{"compound": "CsCaMnCl6", "space_group": "C2", "system": "(100) surface, 3.5 Å thin film", "method": "PBEsol+SOC", "calculated E_g [eV]": 1.35}
{"compound": "Pd10Au2SbAs", "space_group": "I4/mmm", "method": "GGA-PBEsol", "volume [A^3/atom]": 16.1}